Relaxed structures from a DFT study of these cases:
- an N vacancy with added 2 H near the interface of Al2O3 on Al0.25Ga0.75N(0001)
- an N vacancy near the interface of Al2O3 on Al0.25Ga0.75N(0001)

They can include metastable forms and reference structures, such as a clean host or a free molecule. Learned potentials proposed many of the starting structures, and made any amorphous part.

A periodic cell (Al71Ga56H6N74O79, charge +5), relaxed in r2SCAN:
286
Lattice="11.4785 0 0 -0.4415 11.47 0 -0.3357 -0.4538 23.5157" pbc="T T T"
N 5.587 3.184 0.033
N 3.488 0.906 0.062
N 2.537 3.985 0.062
N 7.878 5.501 0.085
N 0.808 10.094 0.085
N 0.37 1.684 0.223
N 8.751 2.41 0.184
N 10.972 4.782 0.207
N 4.726 6.302 0.215
N 6.935 8.61 0.188
N 6.545 0.181 0.339
N 1.752 7.076 0.271
N 10.063 7.838 0.316
N 3.958 9.355 0.269
N 9.123 10.932 0.316
Al 5.19 1.46 0.747
Ga 7.382 3.729 0.707
Ga 4.321 4.479 0.745
Ga 2.179 2.195 0.752
Ga 10.495 2.989 0.804
Ga 1.263 5.254 0.817
Ga 9.591 6.015 0.85
Ga 6.562 6.778 0.775
Al 3.499 7.583 0.841
Ga 0.369 8.34 0.85
Ga 2.568 10.62 0.794
Ga 10.957 11.335 0.806
Al 8.302 0.721 0.89
Ga 8.688 9.098 0.886
Al 5.686 9.843 0.865
N 5.192 1.38 2.712
N 2.178 2.153 2.743
N 10.54 2.952 2.741
N 7.422 3.712 2.695
N 4.333 4.472 2.712
N 6.55 6.777 2.731
N 3.417 7.538 2.727
N 10.97 11.354 2.749
N 8.272 0.667 2.77
N 1.269 5.285 2.764
N 9.64 5.997 2.788
N 0.418 8.28 2.789
N 8.758 9.071 2.807
N 5.692 9.871 2.754
N 2.576 10.659 2.769
Al 6.545 0.153 3.323
Ga 5.665 3.198 3.302
Ga 2.572 3.974 3.336
Ga 4.78 6.269 3.327
Ga 3.907 9.325 3.318
Al 3.469 0.915 3.351
Ga 0.374 1.669 3.351
Ga 8.759 2.457 3.355
Ga 10.978 4.731 3.39
Ga 7.859 5.49 3.356
Al 1.707 7.026 3.372
Ga 10.097 7.789 3.382
Ga 6.993 8.549 3.386
Ga 0.81 10.083 3.376
Ga 9.194 10.863 3.381
N 6.59 0.12 5.24
N 0.324 1.679 5.322
N 8.819 2.444 5.319
N 5.691 3.209 5.285
N 2.571 3.968 5.299
N 7.854 5.509 5.312
N 4.835 6.27 5.297
N 1.696 7 5.278
N 10.073 7.794 5.337
N 7.043 8.505 5.345
N 3.893 9.307 5.271
N 0.835 10.071 5.327
N 9.229 10.79 5.339
N 3.454 0.857 5.411
N 10.961 4.668 5.358
Ga 5.334 1.423 5.804
Al 2.566 10.469 5.834
Ga 8.374 0.638 5.889
Ga 2.054 2.232 5.874
Ga 7.48 3.716 5.903
Ga 4.344 4.491 5.871
Ga 9.641 5.992 5.92
Al 6.57 6.755 5.897
Ga 3.466 7.508 5.901
Ga 0.37 8.272 5.936
Al 8.783 9.039 5.92
Ga 5.684 9.784 5.856
Al 10.529 2.928 5.958
Ga 1.238 5.238 5.957
Ga -0.492 11.34 5.962
Ga 3.48 0.845 7.674
N 4.281 4.455 7.824
N 6.571 6.723 7.798
N 8.816 9.044 7.825
N 5.644 9.766 7.806
N 2.613 10.487 7.763
N 0.015 -0.094 7.94
N 8.39 0.646 7.85
N 5.279 1.397 7.915
N 10.547 2.848 7.887
N 7.497 3.652 7.872
N 1.278 5.169 7.945
N 9.657 5.965 7.874
N 3.469 7.542 7.869
N 0.394 8.261 7.899
N 2.118 2.16 7.96
Ga 6.662 0.029 8.346
Ga 5.684 3.283 8.345
Ga 4.799 6.245 8.424
Ga 7.038 8.518 8.405
Al 3.925 9.284 8.411
Al 8.793 2.385 8.468
Al 2.597 3.936 8.491
Ga 10.932 4.672 8.515
Ga 7.897 5.473 8.483
Ga 1.712 6.993 8.516
Ga 10.107 7.736 8.518
Ga 0.845 10.031 8.525
Ga 9.272 10.816 8.502
Al 0.363 1.639 8.57
H 2.874 1.067 9.6
N 6.559 0.053 10.317
Ga 5.301 1.39 10.306
N 5.568 3.21 10.337
N 7.017 8.586 10.34
N 3.939 9.323 10.314
O 3.378 0.793 10.396
N 8.768 2.38 10.36
N 2.638 3.965 10.425
N 7.84 5.442 10.447
N 4.802 6.182 10.365
N 10.869 4.638 10.49
N 1.723 6.977 10.517
N 10.111 7.696 10.476
N 0.926 10.002 10.518
N 9.295 10.822 10.455
N 0.345 1.653 10.599
Ga 7.398 3.631 10.933
Ga 1.184 5.185 10.936
Al 5.696 9.788 10.899
Al 4.372 4.488 11.03
Ga 6.549 6.782 10.962
Ga 3.537 7.511 10.963
Ga 8.803 9.045 11
Al 2.65 10.447 11.001
Ga 8.341 0.593 11.09
Al 10.409 2.901 11.098
Ga 1.983 2.386 11.226
Ga 9.558 5.958 11.212
Ga 0.368 8.197 11.196
Ga -0.444 11.214 11.245
H 8.262 0.48 12.608
O 5.552 9.859 12.636
H 3.158 0.573 12.728
O 7.127 3.227 12.713
O 6.61 7.235 12.736
O 3.044 11.055 12.656
O 2.737 1.969 12.806
O 4.626 4.557 12.827
O 0.969 4.885 12.784
O 3.914 7.48 12.778
O 9.084 8.916 12.829
O 10.195 3.035 12.909
O -0.123 10.609 13.027
O 9.084 6.074 13.088
O 0.252 7.798 13.09
Al 8.155 7.612 13.56
Al 5.374 8.309 13.667
Al 4.567 10.929 13.655
Al 5.552 3.17 13.767
Al 4.05 6.015 13.785
Al 0.884 6.341 13.846
Al 8.495 2.957 13.852
Al -0.002 3.827 13.892
O 5.565 1.107 14.029
Al 10.511 9.115 14.033
Al 2.71 2.341 14.508
Al 0.812 11.109 14.509
O 8.447 1.344 14.597
O 2.463 6.076 14.628
O 6.954 8.543 14.707
O 4.471 9.604 14.806
O -0.261 5.336 14.884
Al 9.344 5.769 14.921
O 5.064 6.829 14.945
O 0.084 0.818 14.992
O 1.152 3.018 14.966
O 4.1 3.346 14.998
O 9.605 7.65 15.017
O 6.74 3.168 15.071
O 9.074 4.025 15.095
O 9.294 10.262 15.128
O 2.727 0.64 15.18
O 0.557 9.524 15.231
Al 9.855 0.529 15.276
Al 6.792 1.277 15.398
O 7.538 5.948 15.619
Al 7.797 9.664 15.809
Al 6.464 7.305 16.039
Al 7.442 4.263 16.276
O 6.895 11.075 16.28
Al 0.392 1.956 16.432
Al 2.533 6.482 16.363
O 2.666 8.223 16.529
Al 4.087 9.221 16.462
O 10.106 1.579 16.682
Al 4.338 3.789 16.738
Al -0.121 5.208 16.788
O 0.812 6.71 16.783
Al 0.904 8.753 16.823
O 9.723 5.912 16.888
Al 9.493 7.685 16.925
Al 3.159 0.681 16.986
O 6.173 1.677 16.992
O 7.859 8.322 16.983
O 5.279 8.073 17.211
O 0.281 3.567 17.328
O 5.888 4.503 17.312
O 3.187 5.138 17.306
O 3.789 10.746 17.314
O 3.618 2.343 17.445
O 10.677 8.864 17.402
O 1.414 0.855 17.509
O 8.503 3.891 17.708
Al 6.934 0.426 17.855
Al 9.309 2.396 17.982
O 1.504 9.652 18.364
O 8.363 1.07 18.643
Al 9.039 5.43 18.634
Al 5.046 7.657 18.933
Al 1.449 -0.211 19.047
O 9.623 7.223 19.007
O 5.785 10.793 19.049
Al 5.92 4.66 19.14
O 10.8 5.007 19.093
Al 10.187 9.212 19.102
O 3.241 0.522 19.246
Al 0.286 3.457 19.243
Al 4.001 10.574 19.235
O -0.69 10.95 19.24
O 10.533 2.159 19.266
Al 3.493 2.343 19.27
Al 2.908 5.28 19.265
O 4.632 5.978 19.304
O 3.709 8.752 19.321
O 8.618 10.094 19.257
O 2.143 3.571 19.35
O 1.651 6.579 19.358
Al 9.786 0.417 19.542
O 7.544 5.213 19.641
Al 1.933 8.362 19.603
O 4.967 3.235 19.667
Al -0.209 6.64 19.747
Al 7.018 9.73 19.731
O 6.467 8.105 19.798
O 0.098 8.435 20.038
O 1.57 -0.367 21.013
O 0.461 3.587 21.153
O 3.052 5.07 21.178
O 3.9 10.6 21.169
O 9.346 0.593 21.285
O 6.776 1.992 21.267
O 3.356 2.154 21.262
O 10.716 6.197 21.419
O 2.038 8.577 21.404
Al 5.355 2.905 21.541
O 8.965 3.796 21.463
O 5.821 4.743 21.468
O 7.164 9.775 21.507
Al 7.613 5.104 21.578
O 7.983 6.897 21.627
O 4.817 7.6 21.613
O 9.977 9.209 21.609
Al 3.095 0.357 21.672
Al 2.186 3.583 21.671
Al 0.456 9.514 21.667
Al 8.383 2.063 21.817
Al 6.609 8.057 21.75
Al 10.581 4.438 21.883
Al 4.469 5.858 21.872
Al 3.664 8.956 21.913
Al 9.602 7.464 22.008
Al 8.723 10.437 22.007
H 0.019 1.215 22.716
H 6.255 -0.286 22.828
H 1.401 6.645 22.765

A periodic cell (Al71Ga56H6N74O79, charge +5), relaxed in r2SCAN:
286
Lattice="11.4785 0 0 -0.4415 11.47 0 -0.3357 -0.4538 23.5157" pbc="T T T"
N 3.477 0.913 0.049
N 5.58 3.19 0.011
N 2.529 3.987 0.049
N 7.868 5.505 0.075
N 0.794 10.1 0.078
N 0.357 1.685 0.227
N 8.745 2.415 0.185
N 10.964 4.779 0.21
N 4.72 6.307 0.206
N 6.927 8.615 0.182
N 6.538 0.181 0.315
N 1.748 7.083 0.259
N 10.06 7.84 0.295
N 3.957 9.358 0.254
N 9.122 10.936 0.314
Al 5.187 1.464 0.724
Ga 2.167 2.2 0.742
Ga 7.368 3.735 0.699
Ga 4.316 4.482 0.733
Ga 10.488 2.986 0.816
Ga 1.261 5.261 0.803
Ga 9.579 6.022 0.837
Ga 6.553 6.784 0.77
Al 3.497 7.592 0.835
Ga 0.362 8.343 0.838
Ga 2.564 10.618 0.771
Ga 10.952 11.341 0.817
Al 8.287 0.721 0.878
Ga 8.681 9.096 0.872
Al 5.678 9.849 0.862
N 5.188 1.389 2.668
N 2.157 2.162 2.736
N 7.401 3.72 2.683
N 4.328 4.478 2.696
N 1.263 5.296 2.746
N 6.54 6.784 2.725
N 3.411 7.549 2.722
N 2.568 10.654 2.726
N 8.251 0.67 2.755
N 10.532 2.951 2.768
N 9.621 6.009 2.774
N 0.407 8.283 2.778
N 8.745 9.072 2.792
N 5.678 9.881 2.751
N 10.962 11.365 2.779
Al 6.519 0.167 3.326
Al 3.469 0.911 3.312
Ga 8.725 2.46 3.335
Ga 5.645 3.189 3.305
Ga 2.569 3.987 3.317
Ga 4.77 6.274 3.322
Ga 3.892 9.34 3.328
Ga 0.375 1.678 3.375
Ga 10.971 4.757 3.361
Ga 7.843 5.494 3.352
Al 1.702 7.034 3.362
Ga 10.085 7.798 3.374
Ga 6.976 8.558 3.382
Ga 0.827 10.079 3.363
Ga 9.162 10.865 3.359
N 6.556 0.141 5.24
N 3.453 0.85 5.252
N 8.774 2.45 5.291
N 5.658 3.19 5.283
N 2.571 3.984 5.272
N 10.948 4.709 5.321
N 7.835 5.509 5.311
N 4.822 6.284 5.291
N 1.691 7.002 5.267
N 10.063 7.812 5.331
N 7.022 8.513 5.342
N 3.87 9.338 5.287
N 0.862 10.063 5.315
N 9.179 10.79 5.316
N 0.331 1.69 5.48
Ga 2.206 2.204 5.817
Ga 8.329 0.648 5.888
Ga 5.235 1.398 5.859
Al 10.454 3 5.871
Ga 7.43 3.713 5.905
Ga 4.344 4.5 5.866
Ga 1.235 5.238 5.938
Ga 9.62 6.012 5.914
Al 6.553 6.764 5.894
Ga 3.454 7.531 5.895
Ga 0.374 8.269 5.929
Al 8.756 9.039 5.915
Ga 5.669 9.807 5.861
Al 2.58 10.562 5.873
Ga 10.951 11.243 5.875
Al 0.359 1.665 7.757
N 10.485 2.903 7.804
N 4.279 4.458 7.822
N 6.561 6.734 7.795
N 8.804 9.051 7.82
N 5.637 9.789 7.817
N 2.6 10.532 7.798
N -0.011 -0.124 7.877
N 8.363 0.656 7.854
N 5.218 1.391 7.881
N 2.121 2.207 7.866
N 7.467 3.647 7.88
N 1.262 5.18 7.925
N 9.642 5.97 7.868
N 3.458 7.552 7.864
N 0.385 8.265 7.894
Ga 3.411 0.86 8.255
Ga 6.609 0.076 8.367
Ga 5.652 3.238 8.362
Ga 4.79 6.248 8.418
Ga 7.023 8.533 8.401
Al 3.915 9.294 8.407
Al 8.779 2.392 8.466
Al 2.582 3.951 8.461
Ga 10.926 4.683 8.507
Ga 7.879 5.471 8.475
Ga 1.705 6.997 8.512
Ga 10.096 7.741 8.51
Ga 0.837 10.034 8.519
Ga 9.253 10.829 8.49
O 3.427 0.811 10.293
N 7.015 8.585 10.337
N 3.94 9.333 10.31
N 6.567 0.07 10.35
N 8.799 2.381 10.363
N 5.569 3.198 10.361
N 2.643 3.934 10.39
N 7.843 5.443 10.445
N 4.797 6.187 10.359
N 9.31 10.812 10.442
Ga 5.293 1.383 10.532
N 10.878 4.617 10.479
N 1.726 6.952 10.512
N 10.118 7.69 10.472
N 0.937 10.001 10.511
Ga 7.403 3.633 10.929
Ga 1.2 5.143 10.939
Al 5.697 9.788 10.901
Al 4.37 4.494 11.024
Ga 6.543 6.78 10.956
Ga 3.532 7.523 10.959
Ga 8.798 9.031 10.991
Al 2.671 10.512 10.959
Ga 8.367 0.591 11.091
Ga 2.216 2.246 11.121
Al 10.389 2.936 11.174
Ga 9.561 5.956 11.212
Ga 0.383 8.177 11.193
N 0.383 1.632 11.33
Ga -0.453 11.115 11.285
H 0.381 1.617 12.36
H 8.332 0.48 12.612
O 5.553 9.854 12.639
O 3.041 11.055 12.649
H 3.247 0.609 12.723
O 7.111 3.221 12.705
O 6.6 7.229 12.732
O 3.008 2.02 12.763
O 4.62 4.581 12.823
O 0.955 4.908 12.785
O 3.902 7.485 12.776
O 9.073 8.909 12.822
O 10.13 3.122 12.962
O 9.079 6.071 13.094
O 0.243 7.792 13.089
O -0.129 10.537 13.057
Al 8.141 7.607 13.555
Al 5.366 8.305 13.664
Al 4.557 10.915 13.656
Al 5.531 3.183 13.757
Al 4.038 6.024 13.786
Al 8.453 2.991 13.888
Al -0.002 3.86 13.899
Al 0.878 6.349 13.858
O 5.567 1.09 14.029
Al 10.505 9.094 14.033
Al 2.755 2.337 14.464
Al 0.814 11.072 14.526
O 8.44 1.356 14.598
O 2.455 6.078 14.637
O 6.947 8.545 14.702
O 4.458 9.594 14.806
O 0.081 0.809 14.946
O 1.172 2.988 14.89
O -0.265 5.341 14.909
Al 9.34 5.776 14.936
O 5.055 6.836 14.943
O 4.11 3.359 15.005
O 9.603 7.656 15.015
O 6.736 3.178 15.056
O 9.044 4.042 15.143
O 9.285 10.263 15.127
O 2.724 0.637 15.155
Al 9.85 0.53 15.26
O 0.555 9.502 15.258
Al 6.785 1.277 15.391
O 7.526 5.961 15.62
Al 7.782 9.673 15.802
Al 6.454 7.313 16.037
Al 7.44 4.271 16.28
O 6.878 11.081 16.273
Al 0.406 1.948 16.395
Al 2.524 6.475 16.373
O 2.665 8.213 16.545
Al 4.08 9.216 16.463
O 10.122 1.58 16.66
Al 4.342 3.788 16.743
Al -0.141 5.214 16.847
O 0.805 6.711 16.804
Al 0.9 8.735 16.844
O 9.703 5.938 16.894
Al 9.481 7.707 16.91
Al 3.158 0.681 16.968
O 6.176 1.692 16.985
O 7.851 8.338 16.981
O 5.277 8.077 17.213
O 0.305 3.552 17.292
O 5.889 4.505 17.315
O 3.188 5.135 17.313
O 3.785 10.747 17.306
O 3.615 2.338 17.438
O 10.672 8.86 17.42
O 1.412 0.838 17.479
O 8.509 3.897 17.72
Al 6.931 0.437 17.848
Al 9.318 2.398 17.96
O 1.505 9.648 18.369
O 8.371 1.074 18.622
Al 9.032 5.447 18.632
Al 5.047 7.662 18.934
Al 1.445 -0.213 19.035
O 10.841 5.026 19.012
O 9.618 7.223 19.04
O 5.781 10.807 19.044
Al 5.92 4.663 19.144
Al 10.177 9.208 19.119
O 3.231 0.523 19.237
O 10.539 2.164 19.249
Al 0.297 3.453 19.219
Al 3.997 10.58 19.23
O -0.692 10.95 19.236
Al 3.492 2.34 19.262
O 2.144 3.571 19.342
Al 2.913 5.282 19.263
O 4.635 5.983 19.304
O 3.712 8.759 19.324
O 8.613 10.103 19.257
O 1.662 6.585 19.364
Al 9.786 0.421 19.534
O 7.543 5.222 19.64
Al 1.938 8.365 19.608
O 4.964 3.235 19.658
Al -0.199 6.643 19.74
Al 7.012 9.743 19.729
O 6.468 8.116 19.794
O 0.102 8.434 20.043
O 1.564 -0.363 21.006
O 0.455 3.596 21.134
O 3.349 2.156 21.249
O 3.053 5.069 21.171
O 3.897 10.609 21.162
O 9.346 0.6 21.279
O 6.777 1.996 21.257
O 10.707 6.179 21.399
O 2.038 8.586 21.407
Al 5.353 2.908 21.531
O 8.963 3.798 21.455
O 5.818 4.746 21.454
O 7.159 9.784 21.506
Al 7.609 5.109 21.573
O 7.976 6.9 21.622
O 4.816 7.603 21.602
O 9.968 9.211 21.59
Al 3.088 0.361 21.663
Al 2.182 3.584 21.658
Al 6.606 8.063 21.745
Al 0.452 9.52 21.662
Al 8.381 2.067 21.814
Al 10.578 4.429 21.886
Al 4.467 5.862 21.864
Al 3.668 8.963 21.903
Al 9.599 7.461 21.984
Al 8.722 10.443 22.002
H -0.006 1.211 22.72
H 6.252 -0.298 22.805
H 1.404 6.656 22.753

A periodic cell (Al71Ga56H6N74O79, charge +5), relaxed in r2SCAN:
286
Lattice="11.4785 0 0 -0.4415 11.47 0 -0.3357 -0.4538 23.5157" pbc="T T T"
N 3.481 0.918 0.036
N 5.588 3.198 0.016
N 2.532 3.997 0.049
N 7.877 5.512 0.076
N 0.804 10.106 0.087
N 0.361 1.69 0.231
N 8.752 2.42 0.183
N 10.971 4.787 0.203
N 4.725 6.314 0.207
N 6.935 8.621 0.183
N 6.541 0.184 0.316
N 1.75 7.088 0.265
N 10.069 7.844 0.3
N 3.957 9.358 0.254
N 9.131 10.947 0.313
Al 5.187 1.469 0.718
Ga 2.174 2.204 0.733
Ga 7.374 3.741 0.696
Ga 4.319 4.489 0.732
Ga 10.492 2.994 0.813
Ga 1.264 5.266 0.804
Ga 9.584 6.027 0.837
Ga 6.558 6.788 0.769
Al 3.499 7.596 0.839
Ga 0.368 8.352 0.845
Ga 2.57 10.627 0.768
Ga 10.959 11.345 0.823
Al 8.29 0.726 0.875
Ga 8.687 9.105 0.87
Al 5.678 9.853 0.859
N 5.179 1.393 2.666
N 2.152 2.165 2.736
N 7.396 3.725 2.684
N 4.322 4.483 2.698
N 6.533 6.789 2.728
N 3.404 7.554 2.729
N 2.562 10.658 2.73
N 8.244 0.674 2.757
N 10.527 2.955 2.771
N 1.257 5.3 2.752
N 9.616 6.013 2.778
N 0.401 8.289 2.79
N 8.738 9.078 2.796
N 5.669 9.884 2.751
N 10.957 11.369 2.792
Al 6.508 0.171 3.324
Al 3.462 0.914 3.313
Ga 8.717 2.465 3.336
Ga 5.638 3.192 3.303
Ga 2.564 3.988 3.32
Ga 4.763 6.278 3.326
Ga 3.884 9.346 3.334
Ga 0.372 1.685 3.372
Ga 10.964 4.761 3.363
Ga 7.834 5.498 3.354
Al 1.696 7.037 3.369
Ga 10.077 7.803 3.377
Ga 6.964 8.564 3.383
Ga 0.824 10.084 3.371
Ga 9.152 10.871 3.363
N 6.534 0.144 5.239
N 3.436 0.849 5.254
N 8.756 2.454 5.295
N 5.641 3.192 5.282
N 2.557 3.981 5.278
N 10.932 4.71 5.324
N 7.813 5.514 5.316
N 4.803 6.288 5.298
N 1.674 7.004 5.279
N 10.044 7.815 5.341
N 6.997 8.52 5.346
N 3.85 9.344 5.299
N 0.845 10.066 5.336
N 9.158 10.795 5.328
N 0.318 1.691 5.505
Ga 2.201 2.201 5.833
Ga 8.298 0.656 5.89
Ga 5.214 1.402 5.865
Al 10.434 3.003 5.876
Ga 7.407 3.715 5.911
Ga 4.331 4.502 5.875
Ga 1.22 5.233 5.941
Ga 9.598 6.009 5.913
Al 6.532 6.77 5.902
Ga 3.441 7.537 5.906
Ga 0.354 8.267 5.932
Al 8.728 9.04 5.915
Ga 5.647 9.817 5.876
Al 2.565 10.571 5.886
Ga 10.929 11.25 5.873
Al 0.343 1.671 7.753
N 10.463 2.903 7.809
N 4.26 4.458 7.829
N 6.531 6.746 7.805
N 8.762 9.049 7.82
N 5.595 9.807 7.837
N 2.562 10.538 7.833
N -0.043 -0.121 7.91
N 8.319 0.665 7.857
N 5.183 1.393 7.87
N 2.108 2.194 7.884
N 7.438 3.648 7.889
N 1.241 5.172 7.927
N 9.612 5.965 7.867
N 3.434 7.561 7.877
N 0.355 8.263 7.922
Ga 3.401 0.86 8.316
Ga 6.558 0.101 8.399
Ga 5.622 3.224 8.386
Ga 4.762 6.247 8.434
Ga 6.974 8.548 8.421
Al 3.88 9.302 8.447
Al 8.755 2.398 8.469
Al 2.567 3.942 8.472
Ga 10.901 4.684 8.51
Ga 7.842 5.475 8.478
Ga 1.692 6.982 8.511
Ga 10.046 7.736 8.5
Ga 0.805 10.034 8.469
Ga 9.194 10.83 8.465
N 3.884 9.348 10.345
N 6.52 0.095 10.38
O 3.432 0.768 10.39
N 8.791 2.388 10.367
N 5.545 3.2 10.374
N 2.634 3.915 10.386
N 7.793 5.453 10.448
N 4.756 6.194 10.371
N 6.957 8.614 10.361
N 9.224 10.815 10.408
N 10.852 4.627 10.484
N 1.709 6.917 10.501
N 10.041 7.672 10.455
Ga 5.263 1.407 10.701
N 0.903 9.979 10.655
Ga 7.379 3.639 10.93
Ga 1.197 5.099 10.934
Ga 6.492 6.796 10.978
Ga 3.502 7.531 10.991
Ga 8.745 9.031 11.005
Al 5.635 9.817 10.954
Ga 8.303 0.614 11.094
Al 4.351 4.495 11.06
Al 2.671 10.516 11.136
Ga 2.274 2.234 11.206
Al 10.375 2.953 11.188
Ga 9.503 5.938 11.221
Ga 0.295 7.997 11.178
Ga 10.858 11.239 11.233
N 0.397 1.654 11.373
H 0.72 9.958 11.733
H 0.369 1.615 12.404
H 8.363 0.458 12.611
O 3.25 2.237 12.726
O 7.116 3.175 12.688
O 6.545 7.298 12.736
O 5.337 9.957 12.667
O 4.69 4.638 12.835
O 0.979 4.888 12.776
O 3.866 7.505 12.802
O 9.048 8.889 12.818
O -0.184 10.458 12.923
O 2.611 10.81 12.901
O 10.144 3.109 12.973
O 9.03 6.066 13.086
O 0.224 7.731 13.062
Al 8.101 7.606 13.565
Al 5.52 3.151 13.748
Al 5.303 8.396 13.701
Al 4.248 10.982 13.743
Al 4.074 6.044 13.803
Al 8.445 2.966 13.898
Al 0.036 3.834 13.889
Al 0.905 6.322 13.864
O 5.541 1.095 13.997
Al 10.5 9.086 14.036
Al 1.087 10.983 14.234
Al 2.86 2.343 14.412
O 8.502 1.317 14.582
O 2.478 6.062 14.643
O 6.939 8.58 14.701
O 0.276 0.699 14.815
O 1.243 2.952 14.839
O -0.252 5.31 14.884
Al 9.344 5.772 14.923
O 4.419 9.633 14.873
O 6.771 3.137 15.03
O 4.151 3.406 15.026
O 5.045 6.893 14.971
O 9.61 7.645 15.006
Al 10.004 0.512 15.135
O 2.927 0.659 15.129
O 9.04 4.042 15.125
O 0.64 9.488 15.137
O 9.336 10.253 15.083
Al 6.805 1.215 15.342
O 7.519 5.965 15.608
Al 7.832 9.679 15.782
Al 6.469 7.338 16.042
O 6.891 11.053 16.247
Al 0.542 1.9 16.306
Al 7.454 4.255 16.256
Al 2.541 6.475 16.375
O 10.264 1.565 16.532
Al 4.1 9.217 16.524
O 2.686 8.208 16.571
Al 4.364 3.803 16.756
Al -0.113 5.191 16.816
O 0.813 6.701 16.765
Al 0.93 8.772 16.772
Al 3.265 0.706 16.925
O 6.162 1.642 16.933
O 9.72 5.902 16.854
Al 9.509 7.677 16.934
O 7.886 8.345 16.964
O 0.36 3.529 17.248
O 5.309 8.085 17.247
O 5.922 4.493 17.317
O 3.213 5.147 17.327
O 10.7 8.883 17.347
O 1.519 0.828 17.435
O 3.821 10.755 17.365
O 3.662 2.352 17.468
O 8.544 3.85 17.684
Al 6.963 0.425 17.809
Al 9.422 2.367 17.835
O 1.516 9.651 18.341
O 8.453 1.049 18.501
Al 9.059 5.4 18.591
O 9.648 7.211 18.944
Al 1.498 -0.2 18.997
O 10.871 5.016 18.977
Al 5.067 7.667 18.959
Al 10.24 9.256 19.044
Al 5.948 4.664 19.14
O 5.836 10.825 19.056
O 10.58 2.16 19.189
Al 0.332 3.448 19.183
O -0.65 10.988 19.173
O 3.263 0.533 19.318
Al 3.521 2.35 19.278
O 2.17 3.579 19.346
Al 2.931 5.294 19.261
O 4.661 5.985 19.313
O 1.675 6.595 19.347
O 3.731 8.774 19.337
O 8.667 10.1 19.273
Al 4.047 10.598 19.263
Al 9.821 0.44 19.506
O 7.58 5.21 19.623
Al 1.945 8.378 19.584
O 4.993 3.243 19.67
Al -0.191 6.648 19.699
Al 7.059 9.744 19.727
O 6.495 8.124 19.805
O 0.099 8.445 20.01
O 1.567 -0.365 21.002
O 0.465 3.597 21.12
O 3.062 5.086 21.172
O 3.928 10.607 21.184
O 9.366 0.615 21.254
O 6.788 1.995 21.262
O 3.374 2.183 21.267
O 10.708 6.186 21.365
O 2.037 8.587 21.393
Al 5.367 2.916 21.535
O 8.977 3.8 21.455
O 5.841 4.758 21.457
O 7.194 9.79 21.507
Al 3.1 0.37 21.63
Al 7.631 5.117 21.565
O 7.997 6.909 21.618
O 4.831 7.609 21.601
O 10.006 9.221 21.622
Al 2.191 3.597 21.652
Al 6.625 8.074 21.745
Al 0.46 9.527 21.662
Al 8.394 2.073 21.81
Al 10.593 4.436 21.872
Al 4.483 5.868 21.862
Al 3.669 8.959 21.9
Al 9.621 7.471 21.986
Al 8.753 10.456 21.994
H -0.002 1.212 22.725
H 6.253 -0.296 22.806
H 1.407 6.664 22.759
